First-principles data

DFT-r2SCAN run on ordered W₀.₅Mo₀.₅N(11-20) surface in P3m1, 5.8 Å thick layer (remark: doubtful: it includes the strain energy of another functional's geometry) finished: surface energy = 1.33 J/m^2
r²SCAN+D4 run on alpha-SrSi₂(001) surface, 8.1 Å thick layer finished: surface energy = 1.02 J/m^2
DFT-r2SCAN run on β-V₂Mn₂O₇(010) surface in C2/m, 8.5 Å thick layer finished: surface energy = 0.75 J/m^2
PW91 run on AlFe(110) surface in Pm-3m, 4.0 Å thick layer (remark: doubtful: it includes the strain energy of another functional's geometry) finished: surface energy = 1.79 J/m^2
DFT-PBEsol run on Al₂Ru₄TaTi(11-20) surface in R-3m, 4.3 Å thick layer finished: surface energy = 2.72 J/m^2
SevenNet-0 (machine-learned potential) run on Ca2PbO4 in Pbam, (010) surface, 9.7 Å film finished: surface energy = 0.96 J/m^2
PET-OMAD-S (machine-learned potential) run on ordered Hf₀.₅Ti₀.₅O₂(100) surface in I-4m2, 3.9 Å thick layer finished: surface energy = 0.75 J/m^2
DFT-PBE run on Li₃PSe₄(100) surface in I-42m, 14.9 Å thick layer finished: surface energy = 0.34 J/m^2
PW91 run on HfAgRbTe₃(010) surface in P2₁/m, 8.3 Å thick layer (remark: doubtful: it includes the strain energy of another functional's geometry) finished: surface energy = 0.28 J/m^2
MACE-MPA-0 (machine-learned potential) run on Cr₂Nb₂CN(110) surface in P4mm, 4.3 Å thick layer finished: surface energy = 2.22 J/m^2
r²SCAN+rVV10 run on NiAl in R-3m, (10-10) surface, 5.5 Å film finished: surface energy = 2.05 J/m^2
DFT-PBEsol run on SnCd₂O₄(010) surface in Pbam, 10.0 Å thick layer finished: surface energy = 0.93 J/m^2
DFT-PBEsol run on beta-Ga2O3 in C2/m, (100) surface, 17.9 Å film finished: surface energy = 0.60 J/m^2
DFT (LDA) run on NbVO₄(100) surface in P-42₁m, 4.7 Å thick layer (remark: doubtful: it includes the strain energy of another functional's geometry) finished: surface energy = 1.47 J/m^2
SevenNet-l3i5 (machine-learned potential) run on B1 CaSe(001) surface, 11.9 Å thick layer finished: surface energy = 0.35 J/m^2
MACE-MPA-0 (machine-learned potential) run on In₂Ag(10-11) surface in P-3m1, 13.4 Å thick layer finished: surface energy = 0.47 J/m^2
SevenNet-l3i5 (machine-learned potential) run on hexagonal CdTe(10-10) surface, 4.0 Å thick layer finished: surface energy = 0.14 J/m^2
PET-MAD-S 1.6 (machine-learned potential) run on AgInSe2 in P4/nmm, (100) surface, 7.9 Å film finished: surface energy = 0.38 J/m^2
DFT-r2SCAN run on Cd₂PI(11-20) surface in P3m1, 4.3 Å thick layer finished: surface energy = 0.22 J/m^2
DFT-PBE run on ordered Sn₀.₅Si₀.₅O₂(110) surface in I4₁/amd, 11.6 Å thick layer finished: surface energy = 0.94 J/m^2
DFT-PBE run on HfZrVN3 in P3m1, (11-20) surface, 6.3 Å film (remark: doubtful) finished: surface energy = 2.32 J/m^2
DFT-r2SCAN run on Al₂Ga₃As₄Sb(010) surface in Imm2, 8.3 Å thick layer (remark: doubtful: it includes the strain energy of another functional's geometry) finished: surface energy = 0.69 J/m^2
DFT-PBE run on ordered CuTe₀.₅Se₀.₅(11-20) surface in P-6m2, 4.1 Å thick layer finished: surface energy = 0.13 J/m^2
PET-MAD-S 1.6 (machine-learned potential) run on Pd(110) surface in Fm-3m, 9.6 Å thick layer finished: surface energy = 1.85 J/m^2; vs expt.: Pd (fcc, Fm-3m): mean surface energy 2.1 J/m²